- ordered GaP$_{0.5}$As$_{0.25}$Sb$_{0.25}$ [I$\bar{4}$], +1.6% (110) biaxial strain: PET-MAD-S 1.6+D3(BJ) (machine-learned potential) ΔE vs. the undeformed cell 5.523 meV/atom, average in-plane stress (tensile positive) 2.349 GPa
- HfZr2TiO8 [P-42m], +1.5% uniaxial strain along [001]: GGA-PBEsol ΔE vs. the undeformed cell 2.177 meV/atom, axial stress under uniaxial loading (tensile positive) 4.450 GPa
- ordered Cs$_{0.5}$Rb$_{0.5}$Ag$_2$I$_3$ [Amm2], uniaxial [010] strain of +2.4%: GGA-PBEsol ΔE vs. the undeformed cell 0.696 meV/atom, axial stress under uniaxial loading (tensile positive) 0.248 GPa
- MoSnS$_4$ [P$\bar{6}$m2], +2% (0001) biaxial strain: LDA ΔE vs. the undeformed cell 10.74 meV/atom, average in-plane stress (tensile positive) 4.608 GPa
- ordered Sn$_{0.5}$Si$_{0.5}$O$_2$ [Cmmm], -2% (001) biaxial strain: SCAN ΔE vs. the undeformed cell 12.48 meV/atom, average in-plane stress (tensile positive) -10.06 GPa
- NaSnP [P63mc], +1% biaxial strain in the (10-10) plane: GGA-PBE ΔE vs. the undeformed cell 1.034 meV/atom, average in-plane stress (tensile positive) 0.620 GPa
- 51R-carborundum, +4.5% (0001) biaxial strain: Tersoff (force field) ΔE vs. the undeformed cell 70.12 meV/atom, average in-plane stress (tensile positive) 22.61 GPa
- In2Ga2SSe3 [P3m1], -3% uniaxial strain along [11-20]: PBE+D3(BJ) ΔE vs. the undeformed cell 5.359 meV/atom, axial stress under uniaxial loading (tensile positive) -2.254 GPa
- rutile tin(IV) oxide [P4$_2$/mnm], +2.4% (110) biaxial strain: GGA-PBE ΔE vs. the undeformed cell 19.00 meV/atom, average in-plane stress (tensile positive) 9.854 GPa
- ordered Sc$_{0.6}$Al$_{0.4}$N [Immm], +1% (001) biaxial strain: PET-OMat-S (machine-learned potential) ΔE vs. the undeformed cell 3.101 meV/atom, average in-plane stress (tensile positive) 4.718 GPa
- cubic SrTiO3 [Pm-3m], +1% biaxial strain in the (001) plane: PET-OMAD-S (machine-learned potential) ΔE vs. the undeformed cell 2.618 meV/atom, average in-plane stress (tensile positive) 3.495 GPa
- Ti$_3$C$_2$Si MAX phase, +0.8% (0001) biaxial strain: CHGNet 0.3.0 (machine-learned potential) ΔE vs. the undeformed cell 1.274 meV/atom, average in-plane stress (tensile positive) 2.170 GPa
- chalcopyrite silver gallium diselenide, +1.5% (001) biaxial strain: PET-MAD-S 1.6+D3(BJ) (machine-learned potential) ΔE vs. the undeformed cell 1.656 meV/atom, average in-plane stress (tensile positive) 0.723 GPa
- Ni$_5$Fe$_2$ [C2/m], +3% (001) biaxial strain: SevenNet-l3i5 (machine-learned potential) ΔE vs. the undeformed cell 9.469 meV/atom, average in-plane stress (tensile positive) 4.322 GPa
- InGaSb2 [P3m1], -3% biaxial strain in the (10-10) plane: LDA ΔE vs. the undeformed cell 17.85 meV/atom, average in-plane stress (tensile positive) -3.105 GPa
- La2FeAlO6 [R-3], +3% biaxial strain in the (0001) plane, other dimensions held: SevenNet-l3i5 (machine-learned potential) ΔE vs. the undeformed cell 25.24 meV/atom, average in-plane stress (tensile positive) 10.87 GPa